Simulation summary

When Mg-Zr co-doped wurtzite GaN with 16.7% Mg and 16.7% Zr on the cation sites (stress-free, one quasi-random Ga32Mg8Zr8N48 cell, single domain) is calculated with DFT-HSE06 (remark: the same calculation in r2SCAN+rVV10 missed its lab check), the d33 is 10.8 pm/V, the d31 is -4.0 pm/V, the d15 is -3.3 pm/V and the substrate-clamped piezoelectric response d33,f along c is 7.21 pm/V.
We ran B3LYP-D4/C-PCM on the transition state in the aqueous cleavage of the Si-H bond of SiH2(SiH3)-H (a cluster model of silicon) by HF (3 further explicit waters, etchant at 1 mol/L, direct path with no adduct; at this point: Si-F forms, Si-H breaks and 4 H transfers) and found that its d(Si–H) for the bond to the leaving group is 1.729 Å, its abs(ν_imag) is 802 cm⁻¹, its forming Si–F bond distance is 1.764 Å and its angle between the incoming and leaving groups at the reaction center is 177 deg.
When the reaction Zn(C2H5)(hfac)* → Zn(hfac)* + C2H5* on Ir(111) (hfac: hexafluoroacetylacetonate) is calculated with harmonic transition-state theory on RPBE//rev-vdW-DF2, the common logarithm of the rate constant of the back reaction in s⁻¹ per site, at 300 °C and unit coverages is 7.9 and the log10 of the probability of reaction per surface impingement from the gas at 300 °C is -10.1.
When antipolar orthorhombic (Pbca) Hf0.5Zr0.5O2 doped with 6.25 cat.% Co, charge-compensated by oxygen vacancies on 3.12% of the O sites (stress-free, one quasi-random Hf15Zr15Co2O62 cell) is calculated with r2SCAN+rVV10 (remark: not checked against measurements), the relative energy with respect to the ferroelectric Pca2_1 phase is -13.9 meV per formula unit.
When gaseous Se(OH)⁺ (triplet, cation of: hydroxoselenium) is calculated with ωB97X-D3(BJ), the Se–O distance is 1.685 Å.
When the gas-phase reaction GaMe(OH)2 → GaMe(OH) + OH is calculated with PBE0-D3(BJ), the r(Ga-O), leaving ligand, reactant geometry is 1.785 Å, the total Wiberg-Mayer bond index to the leaving ligand is 0.84, the relaxed force constant of the bond that breaks is 358 N/m, the Q_Bader(L), L = leaving ligand, reactant geometry is -0.66 e and the vertical electronic dissociation energy (unrelaxed fragments) is 440 kJ/mol.
We ran DFT-r2SCAN on the Σ41 (338)[1-10] symmetric tilt grain boundary in bcc Mo and found that its shortest molybdenum-molybdenum distance is 2.46 Å.
When the second intermediate species in Si–N bond rupture through attack of HF2⁻ on Si(NH2)2F-NHSiH3 (a molecular model of silicon nitride) in aqueous medium (4 further explicit waters, etchant at 1 mol/L, associative path; at this point: adduct) is calculated with ωB97M-V/SMD//B3LYP-D4, the Si-N Wiberg bond order (bond to the leaving group) is 0.79, the IAO partial charge of the central Si is 1.85 e and the net atomic charge of the leaving N from IAO population analysis is -1.18 e.